Calculated properties

r²SCAN run on Ag₂Nb₂(P₂O₇)₃ [P6₃/m] finished: average Bader volume per Ag atom = 19.4 Å3, average Bader volume per Nb atom = 8.9 Å3, average Bader volume per P atom = 2.9 Å3, average Bader volume per O atom = 16.5 Å3
r²SCAN+U run on FeSn2F6 [P21/c] finished: Fe 3d orbital occupancy per atom = 6.1, normalized first moment of the occupied Fe 3d projected density of states about the VBM = -3.25 eV, Sn 5s orbital occupancy per atom = 1.7, normalized first moment of the occupied Sn 5s projected density of states about the VBM = -4.20 eV, Sn 5p orbital occupancy per atom = 0.8, normalized first moment of the occupied Sn 5p projected density of states about the VBM = -4.21 eV
r²SCAN+rVV10 run on La₃RuBr₃ [I4₁32] finished: wavelength of the reflectance dip = 440 nm, R at the reflectance dip = 26 %
r²SCAN run on Ca₂As₃ [P2/c] finished: shear modulus of elasticity = 29.1 GPa, elastic modulus = 72.1 GPa, Poisson ratio (ν) = 0.24, volumetric mass density = 4.21 g/cm3, hydrostatic bulk modulus = 45.6 GPa, universal anisotropy index (5G_V/GR + KV/KR − 6) = 0.30
r²SCAN run on MgNb₂Pt₉ [P4/mmm] finished: Nb 4d projected DOS at the Fermi level (states/eV per Nb atom) = 0.46, Pt 5d projected DOS at the Fermi level (states/eV per Pt atom) = 0.13
r²SCAN run on Y₂RhCu₂ [C2/m] finished: imaginary part of the dielectric constant due to interband transitions at 0.5 eV = 73, imaginary part of the dielectric constant due to interband transitions at 0.75 eV = 47, imaginary part of the dielectric constant due to interband transitions at 1 eV = 31, imaginary part of the dielectric constant due to interband transitions at 1.25 eV = 25, imaginary part of the dielectric constant due to interband transitions at 1.5 eV = 24, imaginary part of the dielectric constant due to interband transitions at 2 eV = 18
r²SCAN+rVV10 run on panichiite ((NH₄)₂SnCl₆) finished: shear modulus of elasticity = 11.4 GPa, elastic modulus = 29.1 GPa, Poisson ratio (ν) = 0.28, volumetric mass density = 2.50 g/cm3, hydrostatic bulk modulus = 21.8 GPa, universal anisotropy index (5G_V/GR + KV/KR − 6) = 0.51; vs experiment: shear modulus = 8.5 GPa (292 K, Hill average of single-crystal elastic constants), Young's modulus = 21.2 GPa (292 K, Hill average of single-crystal elastic constants), Poisson's ratio = 0.24 (292 K, Hill average of single-crystal elastic constants), density = 2.4 g/cm³ (cubic, single crystal, 292 K), bulk modulus = 13.6 GPa (single crystal, 292 K, from single-crystal elastic constants)
r²SCAN+U+rVV10 run on AgWCl₆ [P1̄] finished: CBM effective mass = 1.10 m_e
r²SCAN run on Nb₃O₇F [Cmmm] finished: V/N = 14.2 Å^3/atom
r²SCAN run on YCuTeS [R3̄m] finished: energy separation ΔE to the next valence band = 0.00 eV
r²SCAN run on Y₄(Te₄O₁₀)(SO₄)₄ [P1̄] finished: hull distance = 0.0 meV per atom, cohesive energy = 5.03 eV/atom, volumetric mass density = 4.07 g/cm3, E_form (SOC) = -2.096 eV/atom
r²SCAN run on Y₃PdPt₈ [R3m] finished: N(EF) = 0.76 per eV per atom
r²SCAN shifted to the HSE06 gap run on Ag5VS4F2 [Amm2] finished: computed excess of the optical onset over the energy gap = 0.25 eV, direct optical absorption onset E_onset at 10 μm⁻¹ = 1.58 eV, direct absorption coefficient at 589 nm = 24 per μm, ideal PCE at 0.5 μm absorber thickness (direct transitions only) = 25.5 %
r²SCAN run on Ca₆PtAu [Amm2] finished: ρλ product along the least favorable axis = 25.9 ×10⁻¹⁶ Ω m²
r²SCAN run on HfFePtAl [F4̄3m] finished: magnetic moment per atom = 0.00 μB per atom
r²SCAN run on BaMgF₆ [C2/m] finished: hole effective mass at 20° from the c axis = 1.7 m_e, hole mass 8° off [101] = 10 m_e, mh* along b = 36 m_e
r²SCAN run on TiTaN [P3m1] finished: average Bader volume per Ti atom = 9.9 Å3, average Bader volume per Ta atom = 17.9 Å3, average Bader volume per N atom = 10.6 Å3
r²SCAN+rVV10 run on Y₅AuTe₄ [I4/m] finished: σ_abs/V for a small spherical nanoparticle in water at λ = 400–700 nm = 19 μm²/μm³, σ_abs/V for a small spherical nanoparticle in water at λ = 700–1350 nm = 10 μm²/μm³
r²SCAN run on Sr₂Pd₄AgIn₃ [P4̄m2] finished: reflectivity (450 nm) = 50 %, reflectivity (550 nm) = 61 %, reflectivity (633 nm) = 72 %, reflectivity (650 nm) = 73 %
r²SCAN+rVV10 run on Y₅PSe₅ [C2/m] finished: σ_abs/V for a small spherical nanoparticle in water at λ = 400–700 nm = 5.9 μm²/μm³, σ_abs/V for a small spherical nanoparticle in water at λ = 700–1350 nm = 23 μm²/μm³
r²SCAN run on SrB3O4(OH)3 [P21/c] finished: EFG Vzz (Sr) = -5.12 ×10²¹ V/m², electric field gradient asymmetry η at the strontium nucleus = 0.63, magnitude of CQ(Sr) = 37.7 MHz, highest Sr NQR frequency = 6.08 MHz
r²SCAN run on SrMgCu₂Zn [Imm2] finished: Bader partial charge averaged over Sr sites = 1.33 e, Bader partial charge averaged over Mg sites = 1.40 e, Bader partial charge averaged over Cu sites = -0.91 e, Bader partial charge averaged over Zn sites = -0.91 e
r²SCAN run on Lu₃Y₁₃O₂₄ [P1] finished: Bader partial charge averaged over Lu sites = 2.19 e, Bader partial charge averaged over Y sites = 2.21 e, Bader partial charge averaged over O sites = -1.47 e
r²SCAN run on MgNi₂Sn [P6₃/mmc] finished: Bader partial charge averaged over Mg sites = 1.60 e, Bader partial charge averaged over Ni sites = -0.79 e, Bader partial charge averaged over Sn sites = -0.01 e
r²SCAN+rVV10 run on TlRhCl₆ [C2] finished: electron effective mass at 17° from the normal to the ab plane = 1.3 m_e, electron effective mass me* at 17° from a = 1.9 m_e, electron effective mass along b = 4.1 m_e
r²SCAN run on Y₂Ni₁₅Ga₂ [R3̄m] finished: EFG Vzz (Y) = 4.98 ×10²¹ V/m², electric field gradient asymmetry η at the yttrium nucleus = 0.00, EFG Vzz (Ga) = 2.76 ×10²¹ V/m², electric field gradient asymmetry η at the gallium nucleus = 0.00, magnitude of CQ(Ga) = 11.4 MHz, highest Ga NQR frequency = 5.71 MHz
r²SCAN run on Mg4Sc3Si8O24 [P2] finished: hydrostatic bulk modulus = 111 GPa
r²SCAN run on LaPd₂InGa₂ [P3̄m1] finished: average Bader volume per La atom = 23.6 Å3, average Bader volume per Pd atom = 21.4 Å3, average Bader volume per In atom = 17.3 Å3, average Bader volume per Ga atom = 18.9 Å3
r²SCAN run on BaRh₆SiSb₃ [P6̄m2] finished: imaginary part of the dielectric constant due to interband transitions at 0.5 eV = 40, imaginary part of the dielectric constant due to interband transitions at 0.75 eV = 32, imaginary part of the dielectric constant due to interband transitions at 1 eV = 23, imaginary part of the dielectric constant due to interband transitions at 1.25 eV = 24, imaginary part of the dielectric constant due to interband transitions at 1.5 eV = 27, imaginary part of the dielectric constant due to interband transitions at 2 eV = 21
r²SCAN+rVV10 run on Ra₃Mn₂S₆ [I4/mmm] finished: heat of formation = -1.70 eV/atom
r²SCAN+U+rVV10 run on VBr₃ [P1̄] finished: mh* (18° from b*) = 1.7 m_e, hole effective mass mh* at 29° from [100] = 2.5 m_e, hole effective mass at 18° from the c axis = 6.4 m_e
r²SCAN run on ZrTi₅Zn₆ [Immm] finished: single-crystal elastic constant C44 = 101 GPa, single-crystal elastic constant C55 = 18.5 GPa, single-crystal elastic constant C66 = 95.4 GPa